Calculated properties

| formula | case | method | remark | solute segregation energy to the energetically preferred site from a substitutional site in bulk NiSi (negative if bound) [eV] |
|---|---|---|---|---|
| Si-for-Ni substitution at the (111) twin interface in MnP-type NiSi | one antisite atom per 1.14 nm² | r²SCAN | not checked against measurements | -1.32 |